Calculated properties

compound & space group & case & functional & remark & result \\
\hline
SC16 GaAs & Pa-3 & +3% strain applied along the [001] axis & GFN1-xTB (tight binding) & - & softest optical mode frequency at q = 0 (negative if unstable) 51.41 cm⁻¹ \\
tetragonal LaBi2O4Br & P4/mmm & -1.6% strain applied along the [100] axis & r2SCAN & - & softest optical mode frequency at q = 0 (negative if unstable) 52.46 cm⁻¹; direction-averaged optical dielectric constant 5.451; directionally averaged long-wavelength refractive index 2.335 \\
Zr2Co & I4/mcm & - & r2SCAN & - & softest optical mode frequency at q = 0 (negative if unstable) 86.09 cm⁻¹ \\
Ir2InGe & P4/mmm & - & HSE06 & - & softest optical mode frequency at q = 0 (negative if unstable) 31.97 cm⁻¹ \\
orthorhombic Ca3SiO & Imma & - & r2SCAN & - & softest optical mode frequency at q = 0 (negative if unstable) 10.69 cm⁻¹ \\
cubic TiFeCuIn & F-43m & - & r2SCAN & not the ground state; doubtful & softest optical mode frequency at q = 0 (negative if unstable) 154.2 cm⁻¹ \\
monoclinic ordered LaYP0.5Sb0.5Bi & P2/m & (100)-plane biaxial strain: +1.2% & PBEsol & - & softest optical mode frequency at q = 0 (negative if unstable) 52.69 cm⁻¹ \\
double perovskite Ba2ScNbO6 & - & - & N12 & - & softest optical mode frequency at q = 0 (negative if unstable) 85.48 cm⁻¹ \\